First-principles data

Calculations on a Ga atom (bonded to 4 O at 1.81 to 1.87 Å) in amorphous InGaZnO4 with a low mass density of 5.24 g cm⁻³ (defect-free quenched configuration #6) with HSE06 on r2SCAN geometries (remark: such values missed their lab check; a learned potential made the glass) yield a ⁷¹Ga NMR quadrupolar coupling parameter C_Q of -12.8 MHz.